Simulation summary

Compound	Space group	Case	Theory	Remark	Result
bare, unpassivated (0001) surface of the α polymorph of Al2O3	-	Si atom (in C3H9Si; bonded to 3 C, and to O of the surface) of the adsorbed product of the step SiMe3Cl → SiMe3* + Cl*, θ = 0.73 nm⁻²	r2SCAN on r2SCAN+rVV10 geometries	the product may have lower forms	net Bader charge of the silicon atom in the ground state 2.88 e; atoms-in-molecules (AIM) charge on Si with the core vacancy present and its charge counted 2.11 e; number of electrons gained by the adsorbate on core-hole formation from Bader analysis, which overestimates the charge transfer 0.25
solid Mg2(thd)2(dmamp)2	-	crystalline molecular solid, P-1 symmetry, primitive-cell Z = 1	rev-vdW-DF2	-	calculated density 1.101 g/cm3
180° ferroelectric domain wall parallel to (010) in the polar orthorhombic (Pca2_1) phase of ZrO2	-	wall model: tetragonal pattern reversed, polar layers in register (local Pbca symmetry), ε_biaxial = -3% across the polar axis	r2SCAN+rVV10	not checked against measurements	domain-wall energy -80.9 mJ/m²; barrier per unit wall area for the whole wall to advance one step, oxygen through the cation plane 138.1 mJ/m²; polarization jump across the wall, with O passing through the cation plane 126.8 μC/cm²; domain-wall expansion (wall-normal) -4 pm
cyclo[CH2CH2CH2CH2CH2] adsorbed on Si-terminated NbSi2(10-12)	-	-	RPBE//rev-vdW-DF2	the same calculation in rev-vdW-DF2 missed its lab check	E_ads (negative if bound) 0.23 eV; formation energy (reference species: CH4(g), H2(g)) 4.34 eV
dissociation of aqueous [TiF(OH)3(H2O)2] into [TiF(OH)4]⁻, H⁺ and H2O	-	-	ωB97M-V/SMD//B3LYP-D4 with no outer waters and a literature proton hydration energy	this method missed its lab check; the method's mean absolute error on like measurements is 4.1 log units	acidity constant pK_a at 25 °C 4.9; standard Gibbs free energy change for the reaction at 25 °C 28.2 kJ/mol
wurtzite CdS	-	interstitial Fe (Fe_{i})	HSE06	a lower state may be missing; this method missed its lab check on levels	full width at half maximum of the emission band at 300 K for hole capture at charge +1 0.45 eV
H* + Ti(CH3)2* → CH4* + Ti(CH3)* on Si-terminated C54-structured TiSi2(111)	-	-	harmonic transition-state theory on r2SCAN+rVV10//rev-vdW-DF2	the same calculation in rev-vdW-DF2 missed its lab check on barriers; a lower path, on which other bonds change too, may exist	log10 of the forward rate coefficient in s⁻¹ per surface site at 200 °C, for unit coverages of the reactants 4.5; log10 of the forward rate coefficient in s⁻¹ per surface site at 300 °C, for unit coverages of the reactants 6.1; log10 of the forward rate coefficient in s⁻¹ per surface site at 400 °C, for unit coverages of the reactants 7.2; log10 of the reverse rate coefficient in s⁻¹ per surface site at 300 °C, for unit coverages of the reacting species -1.1
the reaction ScCp3* → Sc(cyclo[CCHCHCHCH])Cp2* + H* on Al/Sc-terminated Al3Sc(111)	-	-	r2SCAN+rVV10//rev-vdW-DF2	the same calculation in rev-vdW-DF2 missed its lab check; a lower path, on which other bonds change too, may exist	transition-state energy relative to the adsorbed reactant 1.09 eV; E_a,app (from the gas-phase reactant) -0.38 eV
the aqueous oxidation of the Ge-H bond of GeH(GeH3)2-H (a cluster model of germanium) by peracetic acid with HF	-	3 further explicit waters, etchant at 1 mol/L, its parts already together, one-step oxidation	PBE0-D3(BJ)/SMD//B3LYP-D4	this method missed its lab check	ΔG(separated reactants → reactant complex) at 25 °C 19.1 kJ/mol; Gibbs free energy of the transition state (Ge–O and H–O formation, Ge–H and O–O cleavage) relative to the separated reactants at 25 °C 91.7 kJ/mol; free energy of the product complex with respect to the isolated reactants at 25 °C -344.4 kJ/mol
HfSiO4	I4_1/amd, no. 141	interstitial H (H_{i}), N↑ − N↓ equivalent to 1 μB at q = 0 and 0 μB at q = -1	DD-r2SCAN	one charge is never the lowest (negative U); one vibration describes it poorly; such values missed their lab check	Huang–Rhys factor in charge state 0, starting from the geometry of charge state -1 51; effective mode energy in charge state 0, one-dimensional 0/-1 configuration coordinate 39 meV; Huang–Rhys factor in charge state -1, starting from the geometry of charge state 0 53; effective mode energy in charge state -1, one-dimensional 0/-1 configuration coordinate 50 meV; 0 K emission peak width (FWHM) for capture of a CBM electron by the 0 charge state 0.85 eV; full width at half maximum of the emission band at 0 K for hole capture at charge -1 0.67 eV
atomic N adsorbed on bare CoSi2(111), ending in a Si-Co-Si trilayer	-	θ = 0.91 nm⁻²	rev-vdW-DF2	not checked against measurements; a bond of the surface opens	adsorption energy E_ads (negative = exothermic) -5.56 eV; energy of adsorption from half an isolated N2 molecule -0.40 eV
polar orthorhombic (Pca21) Hf0.5Zr0.5O2 with W on 12.5% of the cation sites and compensating vacancies on 6.25% of the cation sites	-	stress-free, one quasi-random Zr14Hf12W4O64 cell, uniform polarization reversal with oxygen crossing the cation planes, through Pbcm	r2SCAN+rVV10	not checked against measurements; the polar phase is strongly distorted	end-point energy difference of the switching path (final minus initial) at fixed dopant arrangement -0.1 meV per formula unit; spontaneous polarization P_s (half the switched charge along c) 83.8 μC/cm²
am-SiO2 with a surface OH concentration of 4.1 per nm²	-	C atom (in a molecule with no bond to the surface; bonded to 3 H and C; C-C 1.50 Å; one of 2 alike) of intact adsorbed (2,4-dimethylpentadienyl)(ethylcyclopentadienyl)ruthenium, θ = 0.69 nm⁻²	PBEsol ΔSCF on r2SCAN+rVV10 geometries	not checked against measurements; one small patch, and a learned potential made the glass; the surface is metastable, as it has a lower form	core-level C 1s binding-energy shift (relative to C bonded to 3 H and C in gaseous Ru(EtCp)(dmpd), 1.51 Å from its heavy neighbour) 0.03 eV
bare (111)-oriented copper surface	-	ordered monolayer of the alkyne C6H10 (R-C≡CH → RCC* + ½ H2, R = butyl)	rev-vdW-DF2	this kind of calculation missed its lab check	coverage Γ of lowest E per molecule (tested at 3.64, 4.55 and 5.21) 3.64 molecules/nm²
WC	P-6m2, no. 187	suspended (10-10)-oriented film, 1.77 nm in thickness,, 14-atomic-layer slab, asymmetrically terminated, topmost layer C	RPBE on rescaled r2SCAN geometries	this method missed its lab check on elements' work functions	work function Φ averaged over both faces 5.19 eV
bare (110)-oriented molybdenum surface	-	O atom (in C5H13O2Si; bonded to C and Si, and to 2 Mo of the surface) of reacted Si(nPr)(OMe)3 (split into C5H13O2Si (on Mo) and CH3O (on Mo)), θ = 0.65 nm⁻²	RPBE ΔSCF on r2SCAN+rVV10 geometries	its lab check passed, but had no case like this; other products may be lower	O 1s binding energy (referenced to the Fermi level, calibrated to one measured line) 532.78 eV